Simulation summary

Crystal, Symmetry, System, Functional, Remark, Result
tetragonal CuZrGe2, P4/nmm, "(112) facet, outermost layer Ge, subsurface Zr2Cu2Ge2", DFT (r2SCAN), -, isotropic surface stress f (tensile positive) 1.8 N/m
orthorhombic Al2Fe3Mn, Cmmm, "(010) facet, outermost layer FeAl, subsurface MnFe", DFT (r2SCAN), -, change in distance of the outermost Al atoms from the slab midplane on relaxation 0.10 Å; change in distance of the outermost Fe atoms from the slab midplane on relaxation -0.16 Å
monoclinic Al2Ag2SeS3, C2, "substitutional Mg on the Al site (Mg_Al), under the most favorable growth conditions for the defect", r2SCAN with HSE06 band edges, -, formation energy in the 0 charge state with the Fermi level at the valence band maximum 1.58 eV; formation energy in the -1 charge state with the Fermi level at the valence band maximum 1.85 eV
PrSiP3, Pna21, "(100) surface, ending in 2 P over Si, from the bulk band edges", hybrid DFT (HSE06), 4f levels left out, EA 4.0 eV
2H-tungsten disulfide, -, S on the W site (S_W), hybrid DFT (HSE06), -, no-phonon line energy for hole trapping by the defect in charge state -1 0.93 eV; Franck–Condon shift for hole capture at charge -1 0.04 eV; PL band maximum ħω_max for radiative capture of a VBM hole in charge state -1 0.89 eV; photoluminescence linewidth at room temperature for recombination of a valence-band hole with the defect in charge state -1 0.11 eV
MgCu2-type Zn2Zr, -, "(100) facet, outermost layer a half-occupied layer of Zn, subsurface Zr", DFT (r2SCAN), -, work function Φ 3.8 eV
tetragonal Bi2EuO4Br, P4/mmm, "(001) facet, outermost layer a half-occupied layer of Br, subsurface Bi", DFT (r2SCAN), -, change in distance of the outermost Br atoms from the slab midplane on relaxation -0.27 Å
orthorhombic BaP4Te2, Pnma, "P vacancy (V_P), Wyckoff 4c, x = 0.38, y = 0.25, z = 0.12", DD-RSH-CAM, further charges may be stable, (-/+) level relative to the valence band maximum 1.11 eV; (-/+) level's depth below the conduction band minimum 0.61 eV
monoclinic cobalt monogermanide, C2/m, "neutral Co vacancy (V_Co), Wyckoff 2c, x = 0, y = 0, z = 0.5, cobalt-rich", DFT (r2SCAN), -, defect formation energy without geometry optimisation 0.65 eV; change in total magnetization 0.0 Bohr magnetons
monoclinic Ag2SiSe3, P21/c, "substitutional Pm on the Ag site (Pm_Ag), site multiplicity 4, Wyckoff letter e, coordinates 0.27 0.54 0.76", r2SCAN with HSE06 band edges, further charges may be stable, photoluminescence linewidth at room temperature for recombination of a valence-band hole with the defect in charge state 0 0.41 eV
Sb2O3, Pccn, interstitial O, r2SCAN with HSE06 band edges, further charges may be stable, (2-/0) level relative to the valence band maximum 1.58 eV; (2-/0) level's depth below the conduction band minimum 1.61 eV
CuZn2AlSe4, I-42m, "(101) surface, ending in half a plane of Cu over Se", DFT (r2SCAN), -, change in distance of the outermost Cu atoms from the slab midplane on relaxation -0.99 Å
Ag0.25Cu0.75AlTe2, I-42d, substitutionally disordered alloy, r2SCAN+rVV10, -, heat of formation -0.4 eV atom⁻¹
orthorhombic AlMgYSe4, Imma, "H interstitial defect (H_i), under the most favorable growth conditions for the defect", r2SCAN+rVV10 with HSE06 band edges, -, formation energy in the +1 charge state with the Fermi level at the valence band maximum 0.22 eV; formation energy in the -1 charge state with the Fermi level at the valence band maximum 2.74 eV
SrAu2Si2, I4/mmm, dilute B solute on Si's site, DFT (r2SCAN), -, solution energy at the solubility limit 2.00 eV; volume change -10.4 Å³ per solute atom
tetragonal AlMg2AgTe4, I-42m, "(001) facet, outermost layer a half-occupied layer of Mg, subsurface 2 Te, from the bulk band edges", r2SCAN+rVV10, -, ionization potential 6.5 eV